Computed values

Q: What does PET-MAD-S 1.6 (machine-learned potential) give for monoclinic Ca3Ga2Ge4 (C2/m)?
A: The isotropic shear modulus μ (Hill approximation) is 29.98 GPa, the VRH Young's modulus is 75.38 GPa, the Voigt-Reuss-Hill Poisson ratio ν_VRH is 0.257, the longitudinal wave speed cL in a polycrystal is 4.476 km s⁻¹, the S-wave velocity of the polycrystalline material is 2.559 km s⁻¹ and the Debye temperature from elastic wave velocities is 301.3 K.

Task: estimate the HISS result for tetragonal Ti2Au2AlTl (P-4m2).
Answer: isotropic shear modulus μ (Hill approximation) 51.66 GPa, VRH Young's modulus 137.0 GPa, mixing energy relative to TiAuAl and TiAuTl in the F-43m structure -3.144 meV/atom, Voigt-Reuss-Hill Poisson ratio ν_VRH 0.326, longitudinal wave speed cL in a polycrystal 4.429 km s⁻¹ and S-wave velocity of the polycrystalline material 2.252 km s⁻¹

Q: What does PET-OMat-S (machine-learned potential) give for monoclinic Pd7AuAl8 (Cm)?
A: The isotropic shear modulus μ (Hill approximation) is 34.12 GPa, the VRH Young's modulus is 93.09 GPa, the max. Γ phonon freq. (computed cell) is 338.4 cm^-1, the Voigt-Reuss-Hill Poisson ratio ν_VRH is 0.364, the longitudinal wave speed cL in a polycrystal is 4.597 km s⁻¹ and the S-wave velocity of the polycrystalline material is 2.124 km s⁻¹.

Task: estimate the MACE-MPA-0 (machine-learned potential) result for V8AlGe2 (C2/m).
Answer: isotropic shear modulus μ (Hill approximation) 67.18 GPa, VRH Young's modulus 178.2 GPa, Voigt-Reuss-Hill Poisson ratio ν_VRH 0.326, longitudinal wave speed cL in a polycrystal 6.373 km s⁻¹, S-wave velocity of the polycrystalline material 3.236 km s⁻¹ and Debye temperature from elastic wave velocities 451.9 K

Task: estimate the PET-OMat-S (machine-learned potential) result for tetragonal MgAg2Cu (I-4m2).
Answer: isotropic shear modulus μ (Hill approximation) 24.04 GPa, VRH Young's modulus 65.69 GPa, stiffness matrix element C11 92.28 GPa, stiffness matrix element C12 77.85 GPa, stiffness matrix element C13 72.80 GPa and stiffness matrix element C33 105.4 GPa

Task: estimate the r2SCAN+D3(BJ) result for trigonal Mg2SeCl2 (P-3m1).
Answer: isotropic shear modulus μ (Hill approximation) 20.19 GPa, VRH Young's modulus 50.20 GPa, Voigt-Reuss-Hill Poisson ratio ν_VRH 0.243, longitudinal wave speed cL in a polycrystal 4.386 km s⁻¹, S-wave velocity of the polycrystalline material 2.555 km s⁻¹ and Debye temperature from elastic wave velocities 304.3 K

Task: estimate the PBEsol result for monoclinic CuIrS2 (P21/m).
Answer: isotropic shear modulus μ (Hill approximation) 30.88 GPa, VRH Young's modulus 85.54 GPa, Voigt-Reuss-Hill Poisson ratio ν_VRH 0.385, longitudinal wave speed cL in a polycrystal 4.724 km s⁻¹, S-wave velocity of the polycrystalline material 2.043 km s⁻¹ and Debye temperature from elastic wave velocities 262.4 K

Q: What does PET-OMAD-S (machine-learned potential) give for rhombohedral In3Bi3Se7S (R3m)?
A: The isotropic shear modulus μ (Hill approximation) is 10.89 GPa, the VRH Young's modulus is 30.40 GPa, the max. Γ phonon freq. (computed cell) is 248.0 cm^-1, the mixing energy relative to In3Bi3Se8 and In3Bi3S8 in the R-3m structure is 1.865 meV/atom, the Voigt-Reuss-Hill Poisson ratio ν_VRH is 0.396 and the longitudinal wave speed cL in a polycrystal is 3.178 km s⁻¹.